At the r2SCAN+U level, Ni2Al6O11 [P1, no. 1] shows a volume per atom of 9.3 Å³ per atom.

At the r²SCAN level, Al2SnO5 [P2/m, no. 10] shows an E_f of -2.72 eV atom⁻¹.

At the r²SCAN level, a Nb4Mn6BeZn(10-11) slab [P-3m1, no. 164] shows a surface energy σ of 2.34 J/m².

At the r2SCAN+DMFT at 600 K with a fixed double counting level, MgNb4Fe5Sb5 [I-4] (double counting: fixed, bands: r2scan, kelvin: 600) shows a minimum of the magnetic-ion character at the VBM and at the CBM (DMFT, 0 if gapless or if the gap is set by a wide band) of 0.00 %.

At the r²SCAN level, TiPd5Se [P4/mmm, no. 123] shows an E_f of -0.46 eV atom⁻¹.

At the HSE level, Ca2RuO5 [P21/c] shows a volume per atom of 12.5 Å³ per atom.

At the r²SCAN level, Nb2CS [P-3m1, no. 164] (spin polarization neglected) shows an E_f of -0.89 eV atom⁻¹.

At the HSE level, Mg4Si2O7(OH)2 [Imm2, no. 44] shows a calculated energy gap of 5.89 eV.

At the r²SCAN level, beta-KrF2 [P42/mnm] shows a density of 3.32 g/cc, an energy relative to the most stable decomposition products of 10 meV/atom and an E_coh per atom of 0.65 eV atom⁻¹. As measured, KrF2 (solid) has a density of 3.22 g/cm³.

According to r2SCAN+rVV10, ScAlZrSe5 [Pm, no. 6] has a density of 4.57 g/cc, an energy relative to the most stable decomposition products of 11 meV/atom and an E_coh per atom of 4.94 eV atom⁻¹.

At the r²SCAN level, ZnRh2O5 [P-1] shows a maximum magnetic moment on an individual atom of 0.39 Bohr magnetons, a magnetic polarization J of 0.00 T and a lowest energy among non-FM spin configurations, referenced to FM of -23 meV per magnetic atom.

According to r²SCAN, ZrNbAl [P6_3/mmc, no. 194] has an E_f of -0.35 eV atom⁻¹.

At the r²SCAN level, WCuSi2 [P6_3/mmc, no. 194] shows a density of 8.64 g/cc, an energy relative to the most stable decomposition products of 325 meV/atom, an E_coh per atom of 5.21 eV atom⁻¹ and a DOS at the Fermi level of 0.67 per eV per atom.

According to r²SCAN, SrTiO [P4/nmm, no. 129] has a maximum magnetic moment on an individual atom of 0.75 Bohr magnetons, a magnetic polarization J of 0.00 T, an absolute spin polarisation at the Fermi level of 0.00 % and a lowest energy among non-FM spin configurations, referenced to FM of -26 meV per magnetic atom.

At the r²SCAN level, CaS [P4/nmm, no. 129] (spin polarization neglected) shows a density of 0.58 g/cc and an E_coh per atom of 4.47 eV atom⁻¹. Experimentally, CaS (Fm-3m) has a cohesive energy of 925 kJ/mol, or 4.79 eV per atom (heats of formation). Experimentally, CaS (cubic, Fm-3m) has a density of 2.59 g/cm³ (298 K).

At the HSE level, RbCuMnSe2 [I-4m2, no. 119] shows a calculated lowest direct bandgap of 2.63 eV.

According to r²SCAN, LaMn2PN [Cmcm, no. 63] has a magnetization M of 0.00 μB/atom.

At the r2SCAN+rVV10 level, GaNbSbO5 [P21/c] shows a volume per atom of 13.0 Å³ per atom.

According to the RPA on formation and cohesion (on r2SCAN's orbitals), Tc9Ge [Amm2, no. 38] has a random-phase-approximation (RPA) formation energy of -0.07 eV atom⁻¹ and a RPA cohesive energy of 6.69 eV atom⁻¹.

At the r2SCAN+rVV10 level, LaAsS [Pnma, no. 62] shows a magnetization M of 0.00 μB/atom.

According to r2SCAN+rVV10, BiPtO4 [C2/m] has a magnetization M of 0.00 μB/atom.

At the r²SCAN level, Nb3Ag5 [P-1, no. 2] shows an E_f of 0.01 eV atom⁻¹.

At the r²SCAN level, In2B3 [P-3m1, no. 164] shows an E_f of 0.07 eV atom⁻¹.

According to HSE, SrHgTa2O7 [Imma, no. 74] has a calculated lowest direct bandgap of 4.59 eV, a density of 8.61 g/cc and an energy relative to the most stable decomposition products of -10 meV/atom.

At the r²SCAN level, a MnRu3(010) slab [Pmmn, no. 59] shows a surface energy σ of 2.43 J/m².

According to r2SCAN+rVV10, MnS2 [I-42d, no. 122] has a magnetization M of 1.00 μB/atom.

According to PET-MAD, by classical dynamics, V3BC2 [C2, no. 5] (temperature: 1600) has a mean α_L (300–1600 K) from uMLIP molecular dynamics of 8.2 ppm/K.

According to r²SCAN, K2Ti5Te8 [P2/m, no. 10] has a density of 5.20 g/cc, an E_coh per atom of 3.79 eV atom⁻¹ and a DOS at the Fermi level of 0.342 per eV per atom.

At the r²SCAN level, Au2Hf2O5 [P2_1/c, no. 14] shows a density of 11.99 g/cc, an energy relative to the most stable decomposition products of 92 meV/atom, an E_coh per atom of 6.22 eV atom⁻¹ and a DOS at the Fermi level of 0.12 per eV per atom.

At the r2SCAN+U level, Li2Ni5MnO8 [P4_122, no. 91] shows a magnetization M of 0.00 μB/atom.

According to r²SCAN, Hf4NiB [P2/m, no. 10] has an E_f of -0.33 eV atom⁻¹.

At the r²SCAN level, ScPdBe2 [Fm-3m] shows a magnetization M of 0.00 μB/atom.